A Te-on-O substitution (TeO) in β-gallium oxide (O site with 3 Ga ligands, mean bond length 1.91 Å, net spin moment 0 μB when the charge is +2 and 1 μB when it is +1) was studied in DD-r2SCAN + one-dimensional multiphonon theory with HSE06 coupling (remark: a lower electronic state was found; one charge is never the lowest (negative U); one vibration describes it poorly; from an extrapolated curve; other routes probably dominate; such values missed their lab check badly, and real capture can be far faster), where its direct multiphonon electron capture cross-section at 300 K, charge state +2 equals 2.7e-16 cm².